Computed values

At the DFT (r2SCAN) level, hexagonal boron nitride (ε = -3% along [112̄0], all other strain components zero) (remark: doubtful) shows an orientationally averaged effective hole mass (harmonic average) of 0.983 m_e. According to TPSS, Sc2In2GaN5 [R3m] (remark: doubtful) has an orientationally averaged effective hole mass (harmonic average) of 0.448 m_e. According to revPBE, Pb3Zr2O7 [I4/mmm] (at 6 GPa) has an orientationally averaged effective hole mass (harmonic average) of 0.555 m_e. According to DFT (PBEsol), antifluorite lithium telluride [Fm3̄m] has an orientationally averaged effective hole mass (harmonic average) of 0.449 m_e. At the SCAN level, ThPdSn [F4̄3m] shows an orientationally averaged effective hole mass (harmonic average) of 0.269 m_e. At the DFT (PBE) level, a sheet of MoSe2 (+1.2% uniaxial strain in its plane, at right angles to a shortest lattice vector) shows an orientationally averaged effective hole mass (harmonic average) of 0.625 m_e, an energy relative to the unstrained structure of 1.468 meV atom⁻¹ and a uniaxial stress (tension positive) of 1.166 N/m. At the rev-vdW-DF2 level, 3R-MoSSe [R3m] (-1% strain applied along the [112̄0] axis) shows an orientationally averaged effective hole mass (harmonic average) of 0.869 m_e, an energy relative to the unstrained structure of 1.127 meV atom⁻¹ and a uniaxial normal stress (compression negative) of -1.883 GPa. According to MS2, α-alumina (remark: doubtful) has an orientationally averaged effective hole mass (harmonic average) of 1.061 m_e. At the r2SCAN+D3(BJ)-ATM level, MgS (magnesium sulfide) [P6₃mc] shows an orientationally averaged effective hole mass (harmonic average) of 0.816 m_e. According to revPBE+D3(BJ), ordered CuGa₀.₅Al₀.₅O₂ [P3̄m1] (ε = +2% along [0001], all other strain components zero) (remark: doubtful) has an orientationally averaged effective hole mass (harmonic average) of 1.855 m_e. At the DFT (PBEsol) level, Ga₃Al₃P₅As [P3m1] ((0001)-plane biaxial strain: -0.5%) shows an orientationally averaged effective hole mass (harmonic average) of 0.341 m_e, an energy relative to the unstrained structure of 0.674 meV atom⁻¹ and a ⟨σ∥⟩ (tension positive) of -0.964 GPa. At the DFT (PBE) level, SiO₂ (silica) [I4/mmm] (remark: doubtful) shows an orientationally averaged effective hole mass (harmonic average) of 1.737 m_e. At the DFT (LDA) level, cubic BaTiO3 [Pm-3m] (-2.4% biaxial strain in the (001) plane) shows an orientationally averaged effective hole mass (harmonic average) of 1.087 m_e, an energy relative to the unstrained structure of 19.10 meV atom⁻¹ and a ⟨σ∥⟩ (tension positive) of -10.76 GPa. At the SCAN level, MgZnHgTe₃ [Imm2] ((001)-plane biaxial strain: -1%) shows an orientationally averaged effective hole mass (harmonic average) of 0.199 m_e. According to DFT (LDA), Na₂CuClBr₂ [P3m1] (remark: doubtful) has an orientationally averaged effective hole mass (harmonic average) of 2.108 m_e. According to LAK, Ba3HfZr2O9 [Cmmm] (remark: doubtful) has an orientationally averaged effective hole mass (harmonic average) of 1.298 m_e. At the LAK level, ordered GaP₀.₈As₀.₂ [I4̄m2] (at the lattice parameters of In₅P₄As) (remark: doubtful: the gap is so narrow that the bands may be inverted) shows an orientationally averaged effective hole mass (harmonic average) of 0.049 m_e. At the PBE+D2 level, wurtzite AlN [P63mc] (+2% uniaxial strain along [0001]) shows an orientationally averaged effective hole mass (harmonic average) of 0.737 m_e, an energy relative to the unstrained structure of 4.554 meV atom⁻¹ and a uniaxial normal stress (compression negative) of 7.069 GPa. According to vdW-DF-C09, cubic tungsten trioxide (remark: doubtful) has an orientationally averaged effective hole mass (harmonic average) of 1.614 m_e. According to mBJ, Mg2CdHgTe4 [Cm] (+1.5% biaxial strain in the (001) plane) has an orientationally averaged effective hole mass (harmonic average) of 0.392 m_e. At the DFT (LDA) level, HfSSe [P3m1] ((0001)-plane biaxial strain: +1.5%) shows an orientationally averaged effective hole mass (harmonic average) of 0.256 m_e. According to mBJ, ordered PbS₀.₂Se₀.₈ [Immm] (+2.4% strain applied along the [001] axis) has an orientationally averaged effective hole mass (harmonic average) of 0.171 m_e. At the DFT (PBEsol) level, GeSi₂N₄ [Cc] ((001)-plane biaxial strain: +2%, cell clamped out of plane) (remark: doubtful) shows an orientationally averaged effective hole mass (harmonic average) of 1.313 m_e and an energy relative to the unstrained structure of 13.20 meV atom⁻¹. At the rSCAN level, Pb₂HgS₃ [P3̄m1] shows an orientationally averaged effective hole mass (harmonic average) of 0.336 m_e. At the DFT (LDA) level, WO2F2 [Pmc21] (-2% biaxial strain in the (100) plane) shows an orientationally averaged effective hole mass (harmonic average) of 1.522 m_e, an energy relative to the unstrained structure of 13.16 meV atom⁻¹ and a ⟨σ∥⟩ (tension positive) of -6.341 GPa. According to DFT (r2SCAN), ordered Al₀.₇₅In₀.₂₅N [I4/mmm] (+2.4% strain applied along the [001] axis) (remark: doubtful) has an orientationally averaged effective hole mass (harmonic average) of 0.459 m_e. According to DFT (PBEsol), wurtzite gallium phosphide [P6₃mc] ((101̄0)-plane biaxial strain: +1.6%, cell clamped out of plane) has an orientationally averaged effective hole mass (harmonic average) of 0.222 m_e, an energy relative to the unstrained structure of 6.540 meV atom⁻¹ and a ⟨σ∥⟩ (tension positive) of 3.156 GPa. In the lab, unstrained GaP (sphalerite, F-43m) shows a hole mass of 0.67 m_e. According to DFT (LDA), ordered Hf₀.₅Zr₀.₅SiO₄ [P2] (remark: doubtful) has an orientationally averaged effective hole mass (harmonic average) of 1.991 m_e. According to DFT (r2SCAN), LaScBr4Cl2 [Pm] (-1.5% uniaxial strain along [001]) (remark: doubtful: the cell may not be fully relaxed) has an orientationally averaged effective hole mass (harmonic average) of 2.168 m_e, an energy relative to the unstrained structure of 0.890 meV atom⁻¹ and a uniaxial normal stress (compression negative) of -0.172 GPa. According to vdW-DF-cx, La2PbHfO6 [R-3] (at 4 GPa) has an orientationally averaged effective hole mass (harmonic average) of 0.864 m_e. According to DFT (r2SCAN), ordered Mg₀.₂₅Cd₀.₇₅S₀.₅Se₀.₅ [Cm] has an orientationally averaged effective hole mass (harmonic average) of 0.358 m_e. According to DFT (PBE), KCuTiN2 [P-4m2] has an orientationally averaged effective hole mass (harmonic average) of 1.467 m_e.